{"formula": "Ru6CuIr2Co6", "sg": "Cm", "xc": "HSE06", "remark": "not the ground state; doubtful: it includes the strain energy of another functional's geometry", "energy relative to the composition-weighted average of Ru2IrCo2 and Ru2CuCo2 in their R3m forms [meV atom⁻¹]": -1.556}
{"formula": "Nb2Ru", "sg": "P-3m1", "case": "(10-10) surface, 3.9 Å film", "xc": "HSE06", "near-Fermi-level density of states (DOS, window half-width ≈ 0.2 eV) [states/eV per atom]": 0.927}
{"formula": "Ba2N3Ta (001)", "sg": "C2/c", "case": "d_slab = 13.2 Å", "xc": "HSE12s", "theoretical E_g^dir [eV]": 2.836}
{"formula": "LaPo2Y", "sg": "P4/mmm", "xc": "HSE06", "theoretical electronic band gap [eV]": 0.0}
{"formula": "Sc4SiTe3", "sg": "I4/mmm", "case": "(100) surface, 8.5 Å film", "xc": "GAM", "theoretical electronic band gap [eV]": 0.0}
{"formula": "MgSe2Zn", "sg": "P-6m2", "xc": "PBEsol", "average volume per atom [Å³/atom]": 23}
{"formula": "Ag4CuMg5", "sg": "P4/mmm", "case": "Zn_Ag defect (8-fold site), substituted fraction x = 1/16", "xc": "BEEF-vdW", "remark": "doubtful: it includes the strain energy of another functional's geometry", "substitution energy [eV]": 0.3}
{"formula": "InN6Sc2Y3", "sg": "P-3m1", "case": "neutral Vac_N defect (next to 3 Sc and 3 Y), supercell size: 48 atoms, reference: pure elements", "xc": "r2SCAN", "defect formation energy [eV]": 3.8}
{"formula": "Cu6Ir3NbRu6", "sg": "P3m1", "xc": "LDA", "remark": "doubtful: it includes the strain energy of another functional's geometry", "energy relative to the composition-weighted average of Cu3Ru3Ir2 and Cu3Ru3Nb2 in their P-3m1 forms [meV atom⁻¹]": 26.93}
{"formula": "In3Ga2As2Sb3", "sg": "R3m", "case": "(11-20) surface, 8.8 Å film", "xc": "SOGGA", "electron affinity [eV]": 3.9}
{"formula": "Ca4MgIn3", "sg": "R-3m", "xc": "r2SCAN+SOC", "near-Fermi-level density of states (DOS, window half-width ≈ 0.4 eV) [states/eV per atom]": 0.462}
{"formula": "CaLaMg2", "sg": "Fm-3m", "xc": "PBEsol", "near-Fermi-level density of states (DOS, window half-width ≈ 0.4 eV) [states/eV per atom]": 0.939}